Simulation summary

Within PET-OMat-S (machine-learned potential), ordered In0.1Ga0.1Al0.8As in Cm is found to have an incompressibility of 64 GPa.
Within DFT-r2SCAN, cuprite (Cu2O) ((001)-plane biaxial strain: +2.4%) is found to have a D_calc of 6.139 g/cc, an avg. NN distance r_NN of 1.847 Å, a min. Cu–1NN distance of 1.847 Å, a longest Cu bond length in the first coordination shell of 1.847 Å and a lattice strain perpendicular to the (001) planes of -4.309 %. When unstrained Cu2O (cuprite, Pn-3m) is measured, the density is 6.104 g/cm³ (299 K).